Computed values

Within HSE06 on r2SCAN geometries, an O atom (bonded to 2 In and 1 Ga; 3.26 Å from the defect) at interstitial H (charge -1; as a hydroxyl; nearest metals In at 2.4 Å, Zn at 2.6 Å, In at 2.8 Å, In at 2.8 Å and In at 3.1 Å) in amorphous In-Ga-Zn oxide (In:Ga:Zn = 4:1:1) (remark: such values missed their lab check; a learned potential made the glass; metals trap two of the electrons, and in HSE06 such forms are almost never as stable as charge +1; includes a lasting rearrangement of the glass; the sign means little, as η is near 1) is found to have a C_Q (e²qQ/h) of ¹⁷O of 5.13 MHz.
gaseous GaF2⁻ (singlet, anion of: gallium difluoride) was studied in ωB97X-D3(BJ), where its ZPE equals 0.073 eV.
an added nitrogen atom in amorphous Ta36Si14N50 (in one cell, at the highest saddle of the easiest endless path, with nearby atoms Si 1.66, Ta 2.03, Ta 2.05 Å away, without zero-point energy) was studied in PBEsol on rescaled r2SCAN geometries (remark: not checked against measurements; a cell of the glass isn't fully settled; exchange with the host's own atoms wasn't searched, and may be easier; for H in metallic glasses such barriers are mostly above the measured ones; a learned potential made the glass), where its permeation activation energy (per atom, referenced to gas-phase N2) equals 0.92 eV and its Ea for diffusion equals 2.71 eV.
A Zn atom (bonded to 4 O; 2.53 Å from the defect) at interstitial H (charge -1; as a hydroxyl; nearest metals Ga at 2.4 Å, Ga at 2.5 Å, Zn at 2.5 Å, Zn at 2.7 Å and In at 2.9 Å) in low-density a-InGaZnO4 model with ρ = 5.53 g·cm⁻³ was studied in LAK on r2SCAN geometries (remark: such values missed their lab check; a learned potential made the glass; metals trap two of the electrons, and in HSE06 such forms are almost never as stable as charge +1; includes a lasting rearrangement of the glass), where its ⁶⁷Zn NMR quadrupolar coupling parameter C_Q equals 17.7 MHz.
gaseous GeOI2 (name: diiodooxogermanium) was studied in ωB97M-V//ωB97X-D3(BJ), where its positive-ion energy change on relaxing from the neutral's geometry equals -0.42 eV and its ΔE_relax (anion, neutral geometry → anion geometry) equals -1.20 eV.
W diffusion by exchange with a vacancy in AlTi2N (P6_3/mmc) (on Al's site, paired with a vacancy of Al) was studied in RPBE on r2SCAN geometries (remark: the same calculation in r2SCAN missed its lab check), where its Q at fixed vacancy concentration equals 1.00 eV.
Cu on Si's site in alpha-quartz SiO2 (P3221) (charge -2, spin 1/2, about C2 symmetry, nucleus: Si with 4 O at 1.55 to 1.65 Å, 3.12 Å from the atom with the most spin, mean of 2 alike) was studied in r2SCAN on HSE06 geometries (remark: the isotropic part lacks core polarization), where its isotropic ²⁹Si hyperfine parameter A_iso equals 2.89 MHz and its anisotropic ²⁹Si hyperfine constant b (A∥ = a + 2b) equals 0.64 MHz.
An O atom (in C2H5O2; bonded to C, and to Si of the surface) of reacted acetic acid (turned into C2H5O2 (with H from the slab, on Si)) on Si(111):H with a single H on every topmost Si atom (coverage 0.87 per nm²) was studied in r2SCAN+rVV10 (remark: other products may be lower), where its bonded O–C distance equals 1.42 Å, its interatomic distance of the O-Si bond (adsorbate to substrate) equals 1.67 Å and its Δz above the uppermost heavy atom of the adsorbate-free surface equals 1.7 Å.
A Zn atom (bonded to 4 O; 3.95 Å from the defect) at an O vacancy (charge 0; the missing O was bonded to 3 In and 1 Zn; nearest metals In at 1.2 Å, Zn at 2.1 Å, In at 2.3 Å, In at 3.1 Å and In at 3.2 Å) in a-InZnO (In:Zn = 1:2) was studied in LAK on r2SCAN geometries (remark: such values missed their lab check; a learned potential made the glass; the structure isn't a minimum in HSE06), where its ⁶⁷Zn NMR quadrupolar coupling parameter C_Q equals 18.6 MHz.
a freestanding (001)-oriented ZrO2 thin film 6 cation layers thick, cut from the ferroelectric orthorhombic Pca2_1 phase (polar axis c, with 1 × (O replaced by 2 F) on each face per 27 Å² cell, faces named by its polarization as cut) was studied in r2SCAN+rVV10 (remark: not checked against measurements; the film left that phase as it relaxed, and what it became depends on the search; the k-mesh can miss a band edge), where its ionization potential (IP) on the positive-polarization side equals 8.13 eV, its ionisation energy at the polarisation's negative face equals 8.13 eV, its P+ surface electron affinity equals 3.91 eV, its electron affinity of the negative polar surface equals 3.91 eV and its calculated energy band gap (counting any surface states) equals 4.23 eV.
AlPd (P2_13) (r2SCAN structure) was studied in GGA-PBEsol, where its ⟨vF⟩ equals 6.29 ×10⁵ m/s.
the gas-phase dissociative ionization e⁻ + ZnMe(NSi2H6) → ZnMe + NSi2H6⁺ (rearranged) + 2 e⁻ was studied in PBE0-D3(BJ)//ωB97X-D3(BJ) (remark: not checked against measurements), where its thermodynamic energy threshold E_thr at 0 K equals 9.79 eV.
the gas-phase ion-pair formation e⁻ + AlCl2(OH) → AlCl2⁺ + OH⁻ + e⁻ was studied in CCSD(T)//ωB97X-D3(BJ) (remark: not checked against measurements), where its thermodynamic energy threshold E_thr at 0 K equals 11.52 eV.
One impact of a neutral 15 eV Ar atom on ML MoS2 (incident along the normal, on a line that passes 1.44 Å from S at the top and 1.89 Å from S at the top, slab at 0 K, at the moment of the greatest force on the projectile) was studied in PBEsol on r2SCAN geometries (remark: not checked against measurements; one trajectory, not a mean), where its potential energy with respect to the substrate at rest and the projectile at infinite separation equals 6.84 eV.
A Ga atom (with a share of the trapped electrons; neighbours O at 1.91, 1.93 and 1.95 Å; nearest metal Ga at 2.45 Å; 1.14 Å from the defect) at an O vacancy holding one H (charge -1; as H on metal; the missing O was bonded to 3 Ga; nearest metals Ga at 1.1 Å, Ga at 1.6 Å, Ga at 2.5 Å, Ga at 3.1 Å and Ga at 3.4 Å) in amorphous Ga2O3 was studied in r²SCAN (remark: such values missed their lab check; a learned potential made the glass; metals trap two of the electrons, and in HSE06 such forms are almost never as stable as charge +1), where its ⁷¹Ga quadrupolar coupling constant C_Q equals -15.6 MHz and its asymmetry ηQ of the quadrupole coupling tensor equals 0.63.
The reaction O-H* + MoO2Br2 → O-MoO2Br* + HBr on amorphous HfO2 with 6.7 OH per nm² (1.19 nm² cell) was studied in r2SCAN+rVV10 (remark: one patch of a glass that a learned potential made), where its H–Br separation at the saddle point for the bond that forms equals 1.91 Å, its Mo–O separation at the saddle point for the bond that forms equals 1.94 Å, its dTS(O–H) of the bond cleaved in the reaction equals 1.06 Å, its dTS(Mo–Br) of the bond cleaved in the reaction equals 3.40 Å and its lower bound on the saddle-point imaginary frequency equals 70 1/cm.
EtOH adsorbed on a free monolayer of h-BN (coverage 0.74 per nm², intact) was studied in ωB97M-V//r2SCAN+rVV10 (remark: not checked against measurements), where its adsorption energy (negative if bound) equals -0.30 eV.
Cl on O's site in amorphous In-Ga-Zn oxide (In:Ga:Zn = 1:1:4) (at an O site originally bonded to Ga at 1.84 Å, Zn at 1.99 Å, In at 2.18 Å, Zn at 2.25 Å) was studied in HISS (remark: a learned potential made the glass; not checked against measurements; one site in one model), where its E_CBM - E(-/+) equals -0.15 eV.
the initially clean α-Al2O3(0001) surface after adsorption of 7.3 HBr molecules per nm² (1.37 nm² cell) was studied in rev-vdW-DF2//r2SCAN+rVV10 (remark: a rebuilt layer, which a real surface needn't reach), where its surface-modification-induced change in vacuum level relative to the electrostatic potential at the slab center equals 2.15 eV.
Within rev-vdW-DF2, H adatom on a freestanding 2H-WTe2 monolayer is found to have a stable defect charge q (EF = midgap) of 1 e.
One HF molecule in H-free amorphous silicon oxycarbide with 9 at.% C (Si42C10O64 model) (at one cell's bottleneck, in a ring of 13 Si, 1 C and 12 O atoms, centred 2.87 Å from the nearest atom of the undisturbed glass, closest contact H to O 2.29 Å) was studied in transition-state theory on r2SCAN+rVV10 (remark: not checked against measurements; the glass is a bond-switching model; may hold only below about 10^3 Pa; for the intact gas, which may also react with the glass; a lower path may be missing; uncertain by an order of magnitude or more; a real film may be far more permeable), where its common logarithm of that cell's permeation coefficient in mol/(m s Pa) for a dilute gas at 25 °C equals -9.8.
Randomly distributed substitutional W on Ta sites in TaC (Fm-3m) (12.0 per 100 lattice sites, or 24% of the Ta sites) was studied in GGA-PBEsol, where its electronic density of states at the Fermi energy, N(EF) equals 0.31 states/(eV atom).
polar Pca2₁ HfO2 containing Ca on 6.25% of cation sites together with compensating O-site vacancies on 3.12% of O sites ((001) film at +2% biaxial strain, one quasi-random Hf30Ca2O62 cell) was studied in r2SCAN+rVV10, where its density ρ equals 9.692 g/cm³ and its effective polar phonon frequency equals 281 1/cm.
Within PBE0-D3(BJ) on r2SCAN+rVV10 geometries, the reaction Si-CH3 + H2S → Si-SH + CH4 of one molecule with one Si-CH3 bond in hydrogenated amorphous silicon carbonitride (a-SiCN:H, 39 at.% H, Si36N22C28H54 cell) (at one 1.88 Å bond picked for a low transition state, with the attacked Si bonded to 1 N and 3 C, and the leaving C to 3 H and 1 Si at angles of 106°, 112° and 116° to the bond) (remark: the glass is a bond-switching model) is found to have a calculated band gap Eg at Γ of the pristine host (no molecule present) of 5.46 eV, a calculated Γ–Γ gap of the periodic cell at the reactant-complex geometry of 5.43 eV, a calculated HOMO–LUMO gap of the transition-state cell at Γ of 4.41 eV and a calculated Γ–Γ gap of the periodic cell in the product configuration of 5.46 eV.
Within r²SCAN, one F atom replacing one O atom in amorphous In-Ga-Zn oxide (In:Ga:Zn atomic ratio 2:1:3) (mean over sites, Fermi level at the conduction band minimum, against ½F2 and ½O2) (remark: a learned potential made the glass; not checked against measurements) is found to have an E_f (q = +1) of -1.37 eV.
Within r2SCAN+rVV10//rev-vdW-DF2, cyclo[CCH(O)CHCH2CHCH]* + * → cyclo[CCH(O)CHCHCHCH]* + H* over Ir(211) (remark: not checked against measurements) is found to have a ΔE of reaction with adsorbates at infinite separation of -0.38 eV.
Within rev-vdW-DF2, the Si-terminated Mo3Si(110) surface with one Si atom at 3.2 Å depth replaced by Mo (remark: this method missed its lab check on pure metals) is found to have a substitutional formation energy E_form (Mo supplied by solid molybdenum, Si removed to solid silicon) of 2.09 eV.
Interstitial In in NiSi (Pnma) was studied in PBEsol on r2SCAN geometries (remark: not checked against measurements; it pushes an atom of Ni off its site), where its E_sol(In) vs. bulk In equals 3.82 eV.
Within ωB97M-V//ωB97X-D3(BJ), the gas-phase dissociative electron attachment e⁻ + TiMeCl → TiMe⁻ + Cl (remark: not checked against measurements) is found to have a thermodynamic energy threshold E_thr at 0 K of 4.23 eV.
Within HSE, Sn on W's site in free-standing monolayer 2H-WS2 (remark: the spin is unsure; such sites, shapes and spins missed their lab check) is found to have a μ_spin, net, at charge +1 of 3 μB and a μ_spin, net, at charge 0 of 2 μB.
polar Pca2₁ Hf0.5Zr0.5O2 containing Al on 6.25% of cation sites together with compensating O-site vacancies on 1.56% of O sites (clamped to the polar phase's (111) plane at -2% biaxial strain, in its own lowest orientation, one quasi-random Hf15Zr15Al2O63 cell) was studied in r2SCAN+rVV10 (remark: not checked against measurements; the best-oriented polar phase is strongly distorted), where its shortest cell edge in the pseudocubic setting equals 5.026 Å, its median of the three pseudocubic lattice parameters equals 5.045 Å and its max(apc, bpc, cpc) equals 5.216 Å.
Within scalar-relativistic LDA, an isolated pair of neutral Li and N atoms (lowest electronic state found, relative to the separate atoms) (remark: not checked against measurements) is found to have a V(r = 1.2 Å) of 1.250 eV, a V(r = 1.3 Å) of -0.250 eV, a V(r = 1.4 Å) of -1.154 eV and a V(r = 1.5 Å) of -1.658 eV.